Computed values

| Crystal | Case | Functional | Remark | Mean effective coordination number of Mg | Mean bond length of Mg [Å] | Mean Bader charge of Mg [e] | Shortest distance from Mg to O vacancy [Å] | Mean change in the bond vectors far from the dopants [Å] |
|---|---|---|---|---|---|---|---|---|
| free-standing (100) slab of polar orthorhombic (Pca21) HfO2 with 6 cation layers | 1 Mg_Hf (2nd cation layer) + 1 V_O per 1×2 cell, cell area 51 Å², clean slab, polar axis ∥ [001] | r2SCAN+rVV10 | not checked against measurements | 4.9 | 2.002 | 1.68 | 2.14 | 0.05 |